DFT results

Within r2SCAN-D4//ωB97X-D3(BJ), gaseous IrI (name: iridium monoiodide) (remark: the singlet is spin-contaminated, so the true gap is probably about twice this) is found to have a singlet–triplet splitting ΔE_ST (singlet minus triplet, no ZPE) of 0.36 eV.
gaseous Mo(MeCp)⁺ (triplet, cation of: (methylcyclopentadienyl)molybdenum) was studied in PBE0-D3(BJ)//ωB97X-D3(BJ) (remark: the singlet is spin-contaminated, so the true gap is probably about twice this), where its singlet–triplet splitting ΔE_ST (singlet minus triplet, no ZPE) equals 0.31 eV.
Within B2GP-PLYP-D3(BJ)//ωB97X-D3(BJ), gaseous WH2Cl2 (name: dichlorodihydridotungsten) (remark: the singlet is spin-contaminated, so the true gap is probably about twice this) is found to have a singlet–triplet splitting ΔE_ST (singlet minus triplet, no ZPE) of 0.28 eV.
Within ωB97M-V//ωB97X-D3(BJ), gaseous NCl2⁻ (triplet, in loosely held pieces, anion of: nitrogen dichloride) is found to have a singlet–triplet splitting ΔE_ST (singlet minus triplet, no ZPE) of 0.24 eV.
gaseous ZrEtCl (name: chloro(ethyl)zirconium) was studied in r2SCAN-D4//ωB97X-D3(BJ) (remark: the singlet is spin-contaminated, so the true gap may differ much; a ground state's spin is unsure), where its singlet–triplet splitting ΔE_ST (singlet minus triplet, no ZPE) equals 0.18 eV.
Within B2GP-PLYP-D3(BJ)//ωB97X-D3(BJ), gaseous Mo(NtBu)Br⁻ (triplet, anion of: bromo(tert-butylimido)molybdenum) (remark: the singlet is spin-contaminated, so the true gap is probably about twice this; spin-contaminated) is found to have a singlet–triplet splitting ΔE_ST (singlet minus triplet, no ZPE) of 0.26 eV.
gaseous Si(OSiH3)⁻ (triplet, anion of: (siloxo)silicon) was studied in ωB97M-V//ωB97X-D3(BJ) (remark: the singlet is spin-contaminated, so the true gap is probably about twice this), where its singlet–triplet splitting ΔE_ST (singlet minus triplet, no ZPE) equals 0.24 eV.
gaseous Si(NHtBu)⁻ (triplet, anion of: (tert-butylamido)silicon) was studied in B2GP-PLYP-D3(BJ)//ωB97X-D3(BJ) (remark: the singlet is spin-contaminated, so the true gap may differ much; a ground state's spin is unsure; the ion is at best metastable), where its singlet–triplet splitting ΔE_ST (singlet minus triplet, no ZPE) equals 0.08 eV.
gaseous MoCl3⁺ (triplet, cation of: molybdenum trichloride) was studied in ωB97M-V//ωB97X-D3(BJ) (remark: the singlet is spin-contaminated, so the true gap may differ much), where its singlet–triplet splitting ΔE_ST (singlet minus triplet, no ZPE) equals 0.22 eV.
Within r2SCAN-D4//ωB97X-D3(BJ), gaseous P(NH2) (name: amidophosphorus) (remark: the singlet is spin-contaminated, so the true gap may differ much; a ground state's spin is unsure) is found to have a singlet–triplet splitting ΔE_ST (singlet minus triplet, no ZPE) of 0.05 eV.
gaseous TeO (name: tellurium monoxide) was studied in r2SCAN-D4//ωB97X-D3(BJ) (remark: the singlet is spin-contaminated, so the true gap is probably about twice this), where its singlet–triplet splitting ΔE_ST (singlet minus triplet, no ZPE) equals 0.30 eV.
Within ωB97M-V//ωB97X-D3(BJ), gaseous SbS⁻ (triplet, anion of: antimony monosulfide) (remark: the singlet is spin-contaminated, so the true gap is probably about twice this) is found to have a singlet–triplet splitting ΔE_ST (singlet minus triplet, no ZPE) of 0.19 eV.
gaseous RhOI (name: iodooxorhodium) was studied in B2GP-PLYP-D3(BJ)//ωB97X-D3(BJ) (remark: the singlet is spin-contaminated, so the true gap is probably about twice this), where its singlet–triplet splitting ΔE_ST (singlet minus triplet, no ZPE) equals 0.49 eV.
Within B2GP-PLYP-D3(BJ)//ωB97X-D3(BJ), gaseous Mo(OAc)3⁺ (triplet, cation of: tris(acetato)molybdenum) (remark: the singlet is spin-contaminated, so the true gap is probably about twice this) is found to have a singlet–triplet splitting ΔE_ST (singlet minus triplet, no ZPE) of 0.41 eV.
gaseous ZrH2 (name: zirconium dihydride) was studied in r2SCAN-D4//ωB97X-D3(BJ) (remark: the singlet is spin-contaminated, so the true gap is probably about twice this), where its singlet–triplet splitting ΔE_ST (singlet minus triplet, no ZPE) equals 0.15 eV.
Within r2SCAN-D4//ωB97X-D3(BJ), gaseous MoO(OMe)⁺ (triplet, cation of: methoxooxomolybdenum) (remark: the singlet is spin-contaminated, so the true gap is probably about twice this) is found to have a singlet–triplet splitting ΔE_ST (singlet minus triplet, no ZPE) of 0.16 eV.
Within r2SCAN-D4//ωB97X-D3(BJ), gaseous Ir(EtCp)(CO) (name: carbonyl(ethylcyclopentadienyl)iridium) (remark: the singlet is spin-contaminated, so the true gap may differ much; a ground state's spin is unsure) is found to have a singlet–triplet splitting ΔE_ST (singlet minus triplet, no ZPE) of 0.08 eV.
Within PBE0-D3(BJ)//ωB97X-D3(BJ), gaseous TiEt⁺ (triplet, rearranged, cation of: ethyltitanium) (remark: the singlet is spin-contaminated, so the true gap is probably about twice this) is found to have a singlet–triplet splitting ΔE_ST (singlet minus triplet, no ZPE) of 0.44 eV.
Within B2GP-PLYP-D3(BJ)//ωB97X-D3(BJ), gaseous NiI⁺ (triplet, cation of: nickel monoiodide) (remark: the singlet is spin-contaminated, so the true gap is probably about twice this; a ground state's spin is unsure; an electronic state is unsure) is found to have a singlet–triplet splitting ΔE_ST (singlet minus triplet, no ZPE) of -0.43 eV.
gaseous VCl3(NMe2)⁻ (triplet, anion of: trichloro(dimethylamido)vanadium) was studied in r2SCAN-D4//ωB97X-D3(BJ) (remark: the singlet is spin-contaminated, so the true gap is probably about twice this), where its singlet–triplet splitting ΔE_ST (singlet minus triplet, no ZPE) equals 0.61 eV.
Within r2SCAN-D4//ωB97X-D3(BJ), gaseous Nb(O)Me (name: methyloxoniobium) (remark: the singlet is spin-contaminated, so the true gap is probably about twice this) is found to have a singlet–triplet splitting ΔE_ST (singlet minus triplet, no ZPE) of 0.22 eV.
gaseous WCl4(NH2)⁻ (triplet, anion of: amidotetrachlorotungsten) was studied in ωB97M-V//ωB97X-D3(BJ) (remark: the singlet is spin-contaminated, so the true gap is probably about twice this), where its singlet–triplet splitting ΔE_ST (singlet minus triplet, no ZPE) equals 0.34 eV.
Within r2SCAN-D4//ωB97X-D3(BJ), gaseous Ir(cod)⁻ (triplet, anion of: (1,5-cyclooctadiene)iridium) is found to have a singlet–triplet splitting ΔE_ST (singlet minus triplet, no ZPE) of 0.30 eV.
Within B2GP-PLYP-D3(BJ)//ωB97X-D3(BJ), gaseous Ge(SiH3)⁻ (triplet, anion of: (silyl)germanium) (remark: the singlet is spin-contaminated, so the true gap is probably about twice this) is found to have a singlet–triplet splitting ΔE_ST (singlet minus triplet, no ZPE) of 0.23 eV.
gaseous Nb(O)Me2⁻ (triplet, anion of: dimethyloxoniobium) was studied in ωB97M-V//ωB97X-D3(BJ) (remark: a ground state's spin is unsure), where its singlet–triplet splitting ΔE_ST (singlet minus triplet, no ZPE) equals 0.03 eV.
gaseous Nb(OH)2⁻ (triplet, anion of: dihydroxoniobium) was studied in B2GP-PLYP-D3(BJ)//ωB97X-D3(BJ) (remark: the singlet is spin-contaminated, so the true gap is probably about twice this; spin-contaminated), where its singlet–triplet splitting ΔE_ST (singlet minus triplet, no ZPE) equals 0.19 eV.
gaseous Rh(C5Me5) (name: (pentamethylcyclopentadienyl)rhodium) was studied in r2SCAN-D4//ωB97X-D3(BJ) (remark: the singlet is spin-contaminated, so the true gap is probably about twice this), where its singlet–triplet splitting ΔE_ST (singlet minus triplet, no ZPE) equals 0.21 eV.
gaseous MoBr(CO)2⁺ (triplet, cation of: bromodicarbonylmolybdenum) was studied in ωB97M-V//ωB97X-D3(BJ) (remark: the singlet is spin-contaminated, so the true gap is probably about twice this; a ground state's spin is unsure), where its singlet–triplet splitting ΔE_ST (singlet minus triplet, no ZPE) equals 0.26 eV.
Within ωB97M-V//ωB97X-D3(BJ), gaseous Sb(SH) (name: (sulfanyl)antimony) (remark: the singlet is spin-contaminated, so the true gap is probably about twice this) is found to have a singlet–triplet splitting ΔE_ST (singlet minus triplet, no ZPE) of 0.18 eV.
gaseous TiCpMe (name: (cyclopentadienyl)(methyl)titanium) was studied in PBE0-D3(BJ)//ωB97X-D3(BJ) (remark: the singlet is spin-contaminated, so the true gap is probably about twice this), where its singlet–triplet splitting ΔE_ST (singlet minus triplet, no ZPE) equals 0.32 eV.
Within r2SCAN-D4//ωB97X-D3(BJ), gaseous MoFCl3 (name: trichlorofluoromolybdenum) (remark: the singlet is spin-contaminated, so the true gap is probably about twice this) is found to have a singlet–triplet splitting ΔE_ST (singlet minus triplet, no ZPE) of 0.41 eV.
Within B2GP-PLYP-D3(BJ)//ωB97X-D3(BJ), gaseous Se(SiMe3)⁺ (triplet, cation of: (trimethylsilyl)selenium) (remark: the singlet is spin-contaminated, so the true gap is probably about twice this) is found to have a singlet–triplet splitting ΔE_ST (singlet minus triplet, no ZPE) of 0.43 eV.